First-principles data

We ran PBEsol on aluminum at the coincidence-lattice interface of copper (111) with the nitrogen-terminated (0001) face of WC-type TaN (1 solute per 0.66 nm², 4:3 surface unit cell match, twist angle 30°, TaN strain -0.6% and -0.6%) (remark: the same calculation in r2SCAN missed its lab check; an idealized interface, with no sites tried inside the TaN; the fracture surfaces are metastable) and found that its Rice-Wang change in work of separation per solute atom, solute on the Cu fracture surface (negative if embrittling) is 0.50 eV. When one adsorbed Ir atom at a B-type step (triangular microfacet) of Ir(111) with an alternating Ir–Al step edge is calculated with r2SCAN+rVV10 (remark: this method missed its lab check on metal adatoms; the program warned about an electronic state; the added element's arrangement is assumed; one such structure, met by chance), the ΔE_ads relative to the free atom, after incorporation into or rearrangement of the surface is -7.187 eV. When BHF2 adsorbed on Mo(110) is calculated with r2SCAN+rVV10//rev-vdW-DF2 (remark: the same calculation in rev-vdW-DF2 missed its lab check), the adsorption energy E_ads (negative = bound) is -1.42 eV and the formation energy relative to HF(g), BH3(g) and H2(g) is -4.43 eV. When the gas-phase dissociative ionization e⁻ + Rh(CO)(PH3) → Rh(CO)⁺ + PH3 + 2 e⁻ is calculated with B2GP-PLYP-D3(BJ)//ωB97X-D3(BJ) (remark: not checked against measurements), the minimum energy thermochemically required for the reaction at 0 K is 9.50 eV.